At the PBE0-D3(BJ)//ωB97X-D3(BJ) level, the gas-phase dissociative electron attachment e⁻ + SiCl2(NHMe2) → SiCl2⁻ + HNMe2 (remark: not checked against measurements) shows a thermochemical threshold at 0 K of -0.05 eV.

According to ωB97M-V//ωB97X-D3(BJ), the gas-phase ion-pair formation e⁻ + GeH3(vinyl) → GeH2(vinyl)⁺ + H⁻ + e⁻ (remark: not checked against measurements) has a thermochemical threshold at 0 K of 9.81 eV.

According to B2GP-PLYP-D3(BJ)//ωB97X-D3(BJ), the reaction TiF₃(NH₂)(g) + e⁻ → TiF₂(NH₂)⁻(g) + F(g) (remark: not checked against measurements; a ground state's spin is unsure) has a thermochemical threshold at 0 K of 5.39 eV.

At the B2GP-PLYP-D3(BJ)//ωB97X-D3(BJ) level, the gas-phase dissociative ionization e⁻ + S(OMe)2 → S(OMe) + OCH3⁺ (rearranged) + 2 e⁻ (remark: not checked against measurements) shows a thermochemical threshold at 0 K of 9.83 eV.